Calculated properties

an O interstitial near where Al2O3 meets the (0001) face of Al0.25Ga0.75N (4.8 Å into the Al0.25Ga0.75N from interface 1, the Ga face, (0001), of Al0.25Ga0.75N against Al2O3, bonded to 2 Al + 2 Ga at charge +2, bonded to 3 Al at charge -2) was studied in HSE06 (remark: one site in one model; a metastable level; includes a wider rearrangement of the stack; the defect moves or rebonds away from this site; this method missed its lab check; includes rebonding), where its defect level above the Al0.25Ga0.75N VBM for a change of charge from -1 to -2 with atoms frozen in the initial-state geometry equals 4.25 eV, its Franck-Condon shift in the final state of the -1 → -2 charge transition equals 1.68 eV, its defect level above the Al0.25Ga0.75N VBM for a change of charge from -2 to -1 with atoms frozen in the initial-state geometry equals 1.21 eV, its Franck-Condon shift in the final state of the -2 → -1 charge transition equals 1.36 eV and its mass-weighted structural difference between the equilibrium geometries in charge states -1 and -2 equals 4.2 amu^½ Å.

substitutional N on the O site near the interface of SiO2 on the polar faces of Al0.25Ga0.75N (5.6 Å into the amorphous SiO2 from interface 1, the metal face, (0001), of Al0.25Ga0.75N against SiO2, at a site bonded to 2 Si) was studied in HSE06 (remark: one site in one model; this method missed its lab check; includes rebonding), where its defect level above the Al0.25Ga0.75N VBM for a change of charge from +1 to 0 with atoms frozen in the initial-state geometry equals 2.02 eV, its Franck-Condon shift in the final state of the +1 → 0 charge transition equals 1.60 eV and its mass-weighted structural difference between the equilibrium geometries in charge states +1 and 0 equals 6.9 amu^½ Å.